trirutile CoSb₂O₆ / r²SCAN+rVV10 / formation energy -1.58 eV/atom
CaCu5-type Ni₅La / BEEF-vdW / formation energy -0.30 eV/atom; vs measured: formation enthalpy = -161.4 kJ/mol (298 K, Al solution calorimetry)